rhombohedral Nb7Rh (R-3m, no. 166), V_Nb^{0} (site 1 of 3), 32-atom cell by HSE06 => density of states within about 0.4 eV of the Fermi level 0.769 states/eV per atom